{"formula": "cubic K₄BrCl₃", "sg": "Pm-3m, #221", "xc": "HSE06", "remark": "doubtful: it includes the strain energy of another functional's geometry", "mixing enthalpy with respect to Fm-3m KCl and Fm-3m KBr [meV/atom]": 7.673}